First-principles data

Q: What does DFT-r2SCAN give for the 121Sb Mössbauer resonance in CrPd5Sb in P4/mmm?
A: The isomer shift against InSb (Sb) is 1.58 mm/s, the quadrupole coupling (Sb) is 1.83 mm/s, the field gradient Vzz (Sb) is -4.18 ×10²¹ V/m² and the field gradient's asymmetry (Sb) is 0.00.

Task: estimate the DFT-r2SCAN result for the 121Sb Mössbauer resonance in NiVSbO6 in P-31c.
Answer: isomer shift against InSb (Sb) 7.82 mm/s, quadrupole coupling (Sb) -1.73 mm/s, field gradient Vzz (Sb) 3.94 ×10²¹ V/m² and field gradient's asymmetry (Sb) 0.00

Q: What does r²SCAN+rVV10 give for the 121Sb Mössbauer spectrum of KSnSb in P63mc?
A: The isomer shift against InSb (Sb) is -0.20 mm/s, the quadrupole coupling (Sb) is 5.71 mm/s, the field gradient Vzz (Sb) is -13.0 ×10²¹ V/m² and the field gradient's asymmetry (Sb) is 0.00.

Task: estimate the DFT-r2SCAN result for the 121Sb Mössbauer resonance in CaCu2Sb2 in I4/mmm.
Answer: isomer shift against InSb (Sb) 0.53 mm/s, quadrupole coupling (Sb) -10.20 mm/s, field gradient Vzz (Sb) 23.3 ×10²¹ V/m² and field gradient's asymmetry (Sb) 0.00

Task: estimate the DFT-r2SCAN result for the 121Sb Mössbauer resonance in Ti5GeSb2 in I4/mcm.
Answer: isomer shift against InSb (Sb) 2.30 mm/s, quadrupole coupling (Sb) -5.80 mm/s, field gradient Vzz (Sb) 13.2 ×10²¹ V/m² and field gradient's asymmetry (Sb) 0.71

Q: What does r²SCAN+rVV10 give for the 121Sb Mössbauer spectrum of RbInSb in C2/m?
A: The isomer shift against InSb (Sb) is 0.10 mm/s, the quadrupole coupling (Sb) is 4.59 mm/s, the field gradient Vzz (Sb) is -10.5 ×10²¹ V/m² and the field gradient's asymmetry (Sb) is 0.05.

Q: What does DFT-r2SCAN give for the 121Sb Mössbauer spectrum of Sc6Sn2Sb in P-62m?
A: The isomer shift against InSb (Sb) is 1.96 mm/s, the quadrupole coupling (Sb) is 4.47 mm/s, the field gradient Vzz (Sb) is -10.2 ×10²¹ V/m² and the field gradient's asymmetry (Sb) is 0.00.

Q: What does DFT-r2SCAN give for the 121Sb Mössbauer resonance in PbSbO2Br in Cmcm?
A: The isomer shift against InSb (Sb) is -4.43 mm/s, the quadrupole coupling (Sb) is 11.99 mm/s, the field gradient Vzz (Sb) is -27.3 ×10²¹ V/m² and the field gradient's asymmetry (Sb) is 0.21.

Task: estimate the r²SCAN+rVV10 result for the 121Sb Mössbauer resonance in Sr4SbNTe in Cmcm.
Answer: isomer shift against InSb (Sb) 1.60 mm/s, quadrupole coupling (Sb) 3.09 mm/s, field gradient Vzz (Sb) -7.06 ×10²¹ V/m² and field gradient's asymmetry (Sb) 0.12

Q: What does DFT-r2SCAN give for the 121Sb Mössbauer resonance in Bi3SbO7 in C2221?
A: The isomer shift against InSb (Sb) is 8.02 mm/s, the quadrupole coupling (Sb) is -2.79 mm/s, the field gradient Vzz (Sb) is 6.36 ×10²¹ V/m² and the field gradient's asymmetry (Sb) is 0.02.

Task: estimate the r²SCAN+rVV10 result for the 121Sb Mössbauer resonance in BaPtAuBiSb in P21/m.
Answer: isomer shift against InSb (Sb) 0.40 mm/s, quadrupole coupling (Sb) 1.38 mm/s, field gradient Vzz (Sb) -3.15 ×10²¹ V/m² and field gradient's asymmetry (Sb) 0.02

Q: What does r²SCAN+rVV10 give for the 121Sb Mössbauer resonance in ZnSbO2Cl in P21/m?
A: The isomer shift against InSb (Sb) is -5.33 mm/s, the quadrupole coupling (Sb) is 13.66 mm/s, the field gradient Vzz (Sb) is -31.2 ×10²¹ V/m² and the field gradient's asymmetry (Sb) is 0.19.

Q: What does r²SCAN+rVV10 give for the 121Sb Mössbauer spectrum of AuBi2Sb2 in C2/m?
A: The isomer shift against InSb (Sb) is -2.34 mm/s, the quadrupole coupling (Sb) is 2.81 mm/s, the field gradient Vzz (Sb) is -6.40 ×10²¹ V/m² and the field gradient's asymmetry (Sb) is 0.18.

Q: What does DFT-r2SCAN give for the 121Sb Mössbauer resonance in Rh2SbO6 in P42/mnm?
A: The isomer shift against InSb (Sb) is 7.00 mm/s, the quadrupole coupling (Sb) is -3.29 mm/s, the field gradient Vzz (Sb) is 7.51 ×10²¹ V/m² and the field gradient's asymmetry (Sb) is 0.24.

Task: estimate the r²SCAN+rVV10 result for the 121Sb Mössbauer resonance in Sn5SbSe7 in Cmcm.
Answer: isomer shift against InSb (Sb) -7.07 mm/s, quadrupole coupling (Sb) 3.44 mm/s, field gradient Vzz (Sb) -7.84 ×10²¹ V/m² and field gradient's asymmetry (Sb) 0.01

Task: estimate the r²SCAN+rVV10 result for the 121Sb Mössbauer spectrum of TbSb in Fm-3m.
Answer: isomer shift against InSb (Sb) 1.41 mm/s and quadrupole coupling (Sb) 0.00 mm/s

Task: estimate the r²SCAN+rVV10 result for the 121Sb Mössbauer spectrum of AuSbS2 in R-3m.
Answer: isomer shift against InSb (Sb) -9.18 mm/s, quadrupole coupling (Sb) -0.54 mm/s, field gradient Vzz (Sb) 1.24 ×10²¹ V/m² and field gradient's asymmetry (Sb) 0.00

Q: What does r²SCAN+rVV10 give for the 121Sb Mössbauer resonance in BaAu4Sb4 in P42/n?
A: The isomer shift against InSb (Sb) is -1.87 mm/s, the quadrupole coupling (Sb) is 12.33 mm/s, the field gradient Vzz (Sb) is -28.1 ×10²¹ V/m² and the field gradient's asymmetry (Sb) is 0.58.

Q: What does r²SCAN+rVV10 give for the 121Sb Mössbauer resonance in BiSb in Pmma?
A: The isomer shift against InSb (Sb) is -2.50 mm/s, the quadrupole coupling (Sb) is -3.16 mm/s, the field gradient Vzz (Sb) is 7.21 ×10²¹ V/m² and the field gradient's asymmetry (Sb) is 0.31.

Q: What does DFT-r2SCAN give for the 121Sb Mössbauer resonance in SrPt2SbAs in P4/nmm?
A: The isomer shift against InSb (Sb) is 1.56 mm/s, the quadrupole coupling (Sb) is -1.12 mm/s, the field gradient Vzz (Sb) is 2.55 ×10²¹ V/m² and the field gradient's asymmetry (Sb) is 0.00.

Q: What does DFT-r2SCAN give for the 121Sb Mössbauer resonance in NbGaSb in P4/nmm?
A: The isomer shift against InSb (Sb) is 0.72 mm/s, the quadrupole coupling (Sb) is -3.52 mm/s, the field gradient Vzz (Sb) is 8.02 ×10²¹ V/m² and the field gradient's asymmetry (Sb) is 0.00.

Q: What does r²SCAN+rVV10 give for the 121Sb Mössbauer spectrum of rhombohedral Sb2Te3 in R-3m?
A: The isomer shift against InSb (Sb) is -6.12 mm/s, the quadrupole coupling (Sb) is -0.43 mm/s, the field gradient Vzz (Sb) is 0.98 ×10²¹ V/m² and the field gradient's asymmetry (Sb) is 0.00.

Q: What does r²SCAN+rVV10 give for the 121Sb Mössbauer resonance in Y4SbTe2Se in P2/m?
A: The isomer shift against InSb (Sb) is 1.74 mm/s, the quadrupole coupling (Sb) is 0.46 mm/s, the field gradient Vzz (Sb) is -1.05 ×10²¹ V/m² and the field gradient's asymmetry (Sb) is 0.73.

Q: What does DFT-r2SCAN give for the 121Sb Mössbauer resonance in Sr2Pd6Sb in C2/m?
A: The isomer shift against InSb (Sb) is 1.93 mm/s, the quadrupole coupling (Sb) is 3.52 mm/s, the field gradient Vzz (Sb) is -8.02 ×10²¹ V/m² and the field gradient's asymmetry (Sb) is 0.70.

Q: What does DFT-r2SCAN give for the 121Sb Mössbauer resonance in AlSbO4 in Cmmm?
A: The isomer shift against InSb (Sb) is 8.43 mm/s, the quadrupole coupling (Sb) is 4.61 mm/s, the field gradient Vzz (Sb) is -10.5 ×10²¹ V/m² and the field gradient's asymmetry (Sb) is 0.74.

Task: estimate the DFT-r2SCAN result for the 121Sb Mössbauer resonance in Fe3Cr2Sb(PO4)6 in P1.
Answer: isomer shift against InSb (Sb) 9.33 mm/s, quadrupole coupling (Sb) 1.87 mm/s, field gradient Vzz (Sb) -4.26 ×10²¹ V/m² and field gradient's asymmetry (Sb) 0.38

Task: estimate the DFT-r2SCAN result for the 121Sb Mössbauer resonance in AgZnSb in Aem2.
Answer: isomer shift against InSb (Sb) 0.58 mm/s, quadrupole coupling (Sb) 2.49 mm/s, field gradient Vzz (Sb) -5.67 ×10²¹ V/m² and field gradient's asymmetry (Sb) 0.49

Task: estimate the DFT-r2SCAN result for the 121Sb Mössbauer resonance in MgPt6Sb in Fm-3m.
Answer: isomer shift against InSb (Sb) 1.21 mm/s and quadrupole coupling (Sb) 0.00 mm/s

Task: estimate the r²SCAN+rVV10 result for the 121Sb Mössbauer resonance in PdSbSe3 in P21/m.
Answer: isomer shift against InSb (Sb) -3.89 mm/s, quadrupole coupling (Sb) 4.02 mm/s, field gradient Vzz (Sb) -9.18 ×10²¹ V/m² and field gradient's asymmetry (Sb) 0.04

Task: estimate the r²SCAN+rVV10 result for the 121Sb Mössbauer spectrum of Sn3SbTe2 in I4mm.
Answer: isomer shift against InSb (Sb) -1.15 mm/s, quadrupole coupling (Sb) 4.73 mm/s, field gradient Vzz (Sb) -10.8 ×10²¹ V/m² and field gradient's asymmetry (Sb) 0.00

Q: What does DFT-r2SCAN give for the 121Sb Mössbauer resonance in Ni5Zn2Sb in I4/mmm?
A: The isomer shift against InSb (Sb) is 3.23 mm/s, the quadrupole coupling (Sb) is -0.53 mm/s, the field gradient Vzz (Sb) is 1.21 ×10²¹ V/m² and the field gradient's asymmetry (Sb) is 0.00.

Task: estimate the DFT-r2SCAN result for the 121Sb Mössbauer spectrum of Ba6Au5Sb in Immm.
Answer: isomer shift against InSb (Sb) 0.73 mm/s, quadrupole coupling (Sb) 0.58 mm/s, field gradient Vzz (Sb) -1.32 ×10²¹ V/m² and field gradient's asymmetry (Sb) 0.08